| Compound | System | Functional | Remark | Result |
|---|---|---|---|---|
| Hf0.5Zr0.5O2 in the polar orthorhombic (Pca2₁) phase with anion-site N (3.12%) and compensating vacancies on 1.56% of the O sites | (111) film, +2% biaxial strain, one Hf16Zr16O61N2 SQS | r²SCAN+rVV10 | - | effective coordination number of Hf 6.6; mean bond length of Hf 2.145 Å; effective coordination number of Zr 6.5; mean bond length of Zr 2.152 Å; effective coordination number of O 3.4; mean bond length of O 2.149 Å |
| O-deficient antipolar orthorhombic (Pbca) Hf0.5Zr0.5O2 with 1.56% of the O sites vacant, uncompensated | Hf16Zr16O63 SQS supercell, one configuration, matched to the polar phase's (001) plane at +2% biaxial strain, own lowest-energy orientation | r²SCAN+rVV10 | - | effective coordination number of Hf 6.8; mean bond length of Hf 2.149 Å; effective coordination number of Zr 6.6; mean bond length of Zr 2.159 Å; effective coordination number of O 3.4; mean bond length of O 2.152 Å |
| tetragonal (P42/nmc) HfO2 with C on 3.12% of the anion sites and compensating vacancies on 3.12% of the O sites | stress-free, Hf32C2O60 cell | r²SCAN+rVV10 | the tetragonal cell is distorted, and is tetragonal only on average | effective coordination number of Hf 6.6; mean bond length of Hf 2.139 Å; effective coordination number of O 3.4; mean bond length of O 2.138 Å; effective coordination number of C 4.0; mean bond length of C 2.186 Å |